Computed values

[r2SCAN+rVV10] α-cristobalite SiO2(101) with a single-silanol density of 4.9 nm⁻², band of the rock of CH3 bonded to Si (mixed with the antisymmetric Si-C stretch of CH3 bonded to Si; the 2nd highest in wavenumber of 3 such; 2 modes per cell) at the reacting site before the step O-SiMe3* + GaMe3 → O-GaMe2* + SiMe4 (earlier: SiMe3(NMe2) binds at O-H and loses NMe2 as HNMe2), lateral cell size 1.6 nm² (remark: such values missed their lab check in r2SCAN+rVV10): ν̃_harm of the band's lowest-wavenumber component = 758 cm^-1, harmonic vibrational frequency of the band's highest mode = 767 cm^-1
[r2SCAN+rVV10] bare buckled-dimer Si(100)-p(2×2) surface, band of the antisymmetric Si-C stretch of CH3 bonded to Si (mixed with the rock of CH3 bonded to Si; 2 modes per cell) at the reacting site after the step SiMe3(NMe2) → SiMe3* + NMe2*, lateral cell size 1.2 nm² (remark: the product may have lower forms): ν̃_harm of the band's lowest-wavenumber component = 684 cm^-1, harmonic vibrational frequency of the band's highest mode = 698 cm^-1